DFT results

Q: What does rev-vdW-DF2 give for atomic Cl adsorbed on Si-terminated CoSi2(111) precovered with 1.3 iPr-amd per nm² (1.49 nm² cell, iPr-amd: N,N'-diisopropylacetamidinate)?
A: The shortest bond from adsorbate Cl to surface Si is 2.18 Å.

Task: estimate the r2SCAN+rVV10 result for clean beta-phase Si₃N₄(0001) substrate after TaCl₅ adsorption (adsorbed as the whole molecule, 0.67 per square nanometre) (remark: partly dissociated, with a bond stretched by over 18%; the surface is metastable, as it has a lower form).
Answer: shortest bond from adsorbate Cl to surface Si 2.08 Å, shortest bond from adsorbate Ta to surface N 1.96 Å and largest change in Ta-Cl bond length on adsorption 0.586 Å

Task: estimate the rev-vdW-DF2 result for atomic Cl on Si-terminated PtSi(011) (b < a < c setting) with 10.1 F per nm² preadsorbed (in-plane cell area 1.58 nm²) (remark: the surface itself rearranges; the layer rearranges into a higher form than its reference, and a lower one may exist; an adsorbed state may be short-lived; the layer has a lower arrangement that the search missed; may include a further rebuilding of the surface).
Answer: shortest bond from adsorbate Cl to surface Si 2.05 Å

Task: estimate the rev-vdW-DF2 result for adsorbed atomic Cl on Si-terminated Mo₃Si(110) precovered with 8.9 × 10¹⁴ C atoms/cm² (in-plane cell area 1.35 nm²) (remark: the surface itself rearranges; may include a further rebuilding of the surface).
Answer: shortest bond from adsorbate Cl to surface Si 2.08 Å